Simulation summary

Within r2SCAN, Sc3Ti2N5 (I4/mmm) is found to have a density of 4.74 g cm⁻³, a ΔE vs. competing phases of 29 meV/atom, an E_coh of 6.60 eV atom⁻¹ and a density of states at the Fermi level of 0.24 per eV per atom.